Calculated properties

r2SCAN+SOC run on Ag8SbAsP (space group C2, no. 5) (remark: doubtful: it includes the strain energy of another functional's geometry) finished: energy of mixing from Ag8SbP2 and Ag8SbAs2 in the C2/m structure = 2.429 meV/atom